Task: estimate the DFT-HSE06 result for Pb3SnSeTe2S (C2) (remark: doubtful: the cells may differ in a second way, such as a distortion that only some of them made, so their differences needn't come from the stated change).
Answer: relative energy taking the Pmm2 atomic ordering with 46% unlike-species pairs as zero -4.686 meV per atom